Computed values

## α-cristobalite SiO2(101) surface with 4.9 single silanol groups per nm², band of the N-H stretch of NH bonded to Hf and N (one mode per cell) at the reacting site after the step O-HfCl3* + Me2NNH2 → O-HfCl2(NHNMe2)* + HCl (earlier: HfCl4 binds at O-H and loses Cl as HCl), 1.6 nm² per periodic cell
PBEsol results
remark: not checked against measurements; the product may have lower forms; rough, from few k-points
infrared intensity (per cell, summed over both in-plane directions): 6.8 km/mol